{"compound": "tetragonal Au2Cu2SnSb", "space_group": "I4mm, No. 107", "method": "SevenNet-l3i5 (machine-learned potential)", "remark": "without LO-TO splitting", "top zone-centre optical mode [cm^-1]": 152}
{"compound": "trigonal Pb2MnI6", "space_group": "P-31m, No. 162", "method": "rVV10", "cell volume per atom [Å³ per atom]": 40.2}